Calculated properties

DFT (r2SCAN) run on Ir3Pt4 (space group Imm2) finished: average DOS within approximately ±0.2 eV of the Fermi level = 1.360 states/eV per atom
MACE-MPA-0 (machine-learned potential) run on AlBiS (space group Cmc21), biaxially strained by -3% in the (001) plane finished: energy relative to the unstrained structure = 14.02 meV atom⁻¹, ⟨σ_∥⟩ (tension positive) = -2.876 GPa
DFT (r2SCAN) run on BaNa2GeSSe3 (space group Cmc21) finished: effective mass of electrons = 0.50 m_0
M06-SX run on CrAsSe (space group Pca21), moments aligned ↑↑↓↓ finished: theoretical energy band gap = 1.9 eV
hybrid DFT (HSE06) run on KPrO2 (space group R-3m) finished: theoretical energy band gap = 0.0 eV
HSE06+D3 run on C16H11N3 (space group P-1), P = 2 GPa finished: unit cell dimension a = 8.201 angstrom, unit-cell parameter b = 8.309 angstrom, lattice parameter c = 8.604 angstrom, density = 1.568 g/cm^3, mean nearest-neighbour (NN) spacing = 1.157 angstrom, shortest H–X distance (X in the first shell) = 1.076 angstrom
MACE-MPA-0 (machine-learned potential) run on ZrPd3Ge2Si2 (space group Pm) (remark: doubtful: it relaxed to a cell whose proportions differ from the given one's by over 8%) finished: min. optical phonon freq. at Γ (imag. as negative) = 58.76 cm^-1
DFT (r2SCAN) run on BaLaNO (space group R3m), biaxially strained by -1.6% in the (0001) plane finished: m_h* (harmonic average over directions) = 1.076 m_0, energy relative to the unstrained structure = 6.408 meV atom⁻¹, ⟨σ_∥⟩ (tension positive) = -3.110 GPa
BEEF-vdW run on CsMnVF6 (space group P312) finished: magnetization M = 0.8 μB per atom
PET-OMAD-S (machine-learned potential) run on ordered Cd0.4Zn0.6Se0.6Te0.4 (space group R3m) finished: V/N = 27 Å³/atom
DFT (r2SCAN) run on TaRh2 (space group Cmmm), biaxially strained by +0.75% in the (100) plane finished: theoretical energy band gap = 0.0 eV
MS1 run on Rb2MnI6 (space group Fm-3m), at the lattice parameters of K2MnI6 finished: highest spin magnetic moment among all atomic sites = 3.339 μB